YCu3Sb3 (P6_3/m) by r2SCAN+rVV10 -> net magnetization 0.00 Bohr magnetons per atom
K5HfO3N (P4/nmm) by DFT (r2SCAN) -> formation energy -1.40 eV per atom
Y2TiO2N2 (R3m), (10-14)-oriented surface by DFT (r2SCAN) -> E_surf 1.26 J/m²
Mn4IrGa (P2_1/m) by DFT (r2SCAN) -> volume 14.0 Å³/atom
CaTiN2 (Pmmn) by DFT (r2SCAN) -> B0 131 GPa
Rb6PbMgSc4S12 (P-1), start: r²SCAN by derived from DFT (r2SCAN) -> band gap of the r2SCAN starting point for G0W0 0.86 eV
Mg2Ta2O5 (P-3m1) by DFT (r2SCAN) -> volume 10.8 Å³/atom
Mn2Al9 (Cmcm) by DFT (r2SCAN) -> maximum on-site magnetic moment 3.22 μ_B, magnetisation μ0M 0.00 T, absolute value of the spin polarization at EF 0.00 %, magnetic energy difference ΔE = E_other − EFM (lowest-energy other order) -86 meV per magnetic atom